[rev-vdW-DF2] the reaction cyclo[CH(SiH3)CHCHCHCH]* → (Cp)* + SiH3* on Si-terminated C54-TiSi2(111): Si-C distance in the transition state (breaking bond) = 2.44 Å, magnitude of the transition state's imaginary frequency (rigid slab) = 126 cm-1, net Bader charge on the adsorbate in the transition state = -0.35 e, zero-point correction to the forward barrier = -0.01 eV